Crystal, Symmetry, Functional, Hyperbolic window width [eV], Mean imaginary dielectric constant ε₂ due to interband transitions at wavelengths of 800 to 2500 nm
Sc₅TiPt₆, Immm, r²SCAN, 0.00, 23
MgPt2Zn, Cmmm, r²SCAN, 0.00, 13
Hf₄NiRh, I422, r²SCAN, 0.00, 55
PtAuZn₄, C2/m, r²SCAN, 0.00, 29
CaIrAl6, P4/mmm, r²SCAN, 0.00, 37
La₃Au₂Ga₄, C2/m, r²SCAN, 0.00, 33
Ta2Nb5Mo, I4/mmm, r²SCAN, 0.00, 22
HoAl3, R-3m, r²SCAN, 0.00, 41
Mg₈PdSn₂, Immm, r²SCAN, 0.00, 34
YZr₂Cu, Immm, r²SCAN, 0.00, 34
Zr2Ni9Al, P4/mmm, r²SCAN, 0.00, 35
Ba₂Ag₅Zn₃, P4̄m2, r²SCAN, 0.00, 42
AgZn5Al4, C2/m, r²SCAN, 0.00, 60
Y₂SnC, R3̄m, r²SCAN, 0.47, 11
SrSn₅, Immm, r²SCAN, 0.00, 54
BaSrMg10, Pmmm, r²SCAN, 0.00, 36
CaLa₂Te₃, P3̄m1, r2SCAN+rVV10, 0.42, 11
Mg₅Cu, P4/mmm, r²SCAN, 0.00, 56
LaPd6As4, P-6m2, r²SCAN, 0.00, 40
Ca₈Cu₂Al, C2/m, r²SCAN, 0.00, 41
Ba₂Pd₂In, Fdd2, r²SCAN, 0.00, 32
Sr2Pd4Ga3Sb, P-4m2, r²SCAN, 0.00, 41
Ta2Nb2Mo3, R-3m, r²SCAN, 0.00, 31
ScPtAl4, Cmcm, r²SCAN, 0.00, 38